Simulation summary

According to r²SCAN+rVV10 shifted to the HSE06 gap, monoclinic rubidium promethium actinium selenide Rb3Pm2AcSe6 (No. 12) has a refractive index along c* at a wavelength of 589 nm of 2.27, a n_b(589 nm) of 2.42 and an a-axis refractive index at 589 nm of 2.42.
At the r2SCAN level, rhombohedral ZrCu4ZnAl2 intermetallic (No. 166) shows an interband imaginary permittivity ε″ at 3 eV of 11 and an interband imaginary permittivity ε″ at 5 eV of 8.9.
According to r2SCAN, orthorhombic hafnium titanium nitride Hf2TiN3 (No. 71) (remark: metallic, and in good metals electrons carry most of the heat) has a B/G of 1.52, a longitudinal sound velocity of 6.61 km s⁻¹, a S-wave velocity V_S of 3.91 km s⁻¹, an average elastic wave velocity v_m of 4.33 km s⁻¹, a Debye temperature θ_D of 580 K and a κ_min of 1.6 W/m·K.
According to r2SCAN, TaRhGe (Pnma) has a real part of the dielectric function at 633 nm of 5.7 and an ε″(633 nm) of 24.
At the r2SCAN level, La2Co2SnGeC (Cm) shows an elastic stiffness C11 of 102 GPa, an elastic stiffness C12 of 69.1 GPa, an elastic stiffness C13 of 52.5 GPa, an elastic stiffness C22 of 194 GPa, an elastic stiffness C23 of 59.8 GPa and an elastic stiffness C33 of 152 GPa.
According to r2SCAN, rhombohedral ordered Hf0.5Zr0.5N (No. 166) has a calculated band gap including spin-orbit coupling of 0.00 eV.
According to r²SCAN+rVV10 shifted to the HSE06 gap, orthorhombic francium platinum phosphide Fr2PtP2 (No. 63) has a calculated offset of the absorption onset above the band gap of 0.53 eV, a direct absorption edge (α = 10 μm⁻¹) of 2.27 eV, a direct optical absorption coefficient α at λ = 589 nm of 1.7 per μm and an ideal solar conversion efficiency of a 0.5 micron thick PV cell without phonon-assisted absorption of 17.9 %.
According to r²SCAN+rVV10, triclinic C15H13BrN2 (No. 2) has a mean atomic volume of 9.8 Å3/atom.
At the r2SCAN level, hexagonal strontium copper silicide SrCuSi (No. 187) shows a main component V_zz of the EFG tensor at Sr of -4.95 ×10²¹ V/m², a strontium electric field gradient (EFG) asymmetry parameter of 0.00, a magnitude of the Sr quadrupole coupling constant of 36.5 MHz, a maximum strontium nuclear quadrupole resonance (NQR) frequency of 6.08 MHz, a main component V_zz of the EFG tensor at Cu of 3.41 ×10²¹ V/m² and a copper electric field gradient (EFG) asymmetry parameter of 0.00.
At the r2SCAN level, the Mössbauer hyperfine parameters of 151Eu in hexagonal calcium europium platinum silicide Ca3EuPt2Si6 (No. 191) shows a δ_IS (Eu, rel. to EuF3) of -7.8 mm/s, an electric quadrupole interaction parameter eQV_zz for europium of 0.20 mm/s, a main component V_zz of the EFG tensor at Eu of 0.163 ×10²¹ V/m² and a europium electric field gradient (EFG) asymmetry parameter of 0.00.
At the r²SCAN+rVV10 shifted to the HSE06 gap level, orthorhombic cesium iodide CsI3 (No. 62) shows a direct absorption edge (α = 1 μm⁻¹) of 2.76 eV, a calculated offset of the absorption onset above the band gap of 0.10 eV, a direct absorption edge (α = 10 μm⁻¹) of 2.81 eV, a direct optical absorption coefficient α at λ = 589 nm of 0.00 per μm and an ideal solar conversion efficiency of a 0.5 micron thick PV cell without phonon-assisted absorption of 7.4 %.
At the r²SCAN+U level, monoclinic TiCr4La4BaO15 (No. 15) shows a main component V_zz of the EFG tensor at Ba of -2.38 ×10²¹ V/m², a barium electric field gradient (EFG) asymmetry parameter of 0.05, a magnitude of the Ba quadrupole coupling constant of 13.6 MHz, a maximum barium nuclear quadrupole resonance (NQR) frequency of 6.80 MHz, a main component V_zz of the EFG tensor at Ti of -3.11 ×10²¹ V/m² and a titanium electric field gradient (EFG) asymmetry parameter of 0.45.